Calculated properties

r²SCAN+rVV10 run on KLiBaCl4 (No. 11) finished: heat of formation = -2.52 eV atom⁻¹
r2SCAN run on Ca2CoPtN (No. 123) finished: heat of formation = -0.77 eV atom⁻¹
r2SCAN run on LaNiRuB2 (No. 119) finished: heat of formation = -0.53 eV atom⁻¹
r²SCAN+rVV10 run on Sn2SeI2 (No. 166) finished: heat of formation = -0.48 eV atom⁻¹
r2SCAN run on CuCrRhSe4 (No. 74) finished: heat of formation = -0.59 eV atom⁻¹
r²SCAN+U run on Fe3OF5 (No. 6) finished: heat of formation = -2.37 eV atom⁻¹
r2SCAN run on Fe2Co (No. 164) finished: heat of formation = -0.12 eV atom⁻¹
r2SCAN run on Ba6Ag2S (No. 14) finished: heat of formation = -0.61 eV atom⁻¹
r²SCAN+rVV10 run on Pd2CrSe6 (C2/m) finished: heat of formation = -0.40 eV atom⁻¹
r2SCAN run on Sc3MgZr2 (No. 123) finished: heat of formation = 0.00 eV atom⁻¹
r2SCAN run on Y2GaSn (No. 11) finished: heat of formation = -0.83 eV atom⁻¹
r2SCAN run on TaMo9 (No. 11) finished: heat of formation = -0.06 eV atom⁻¹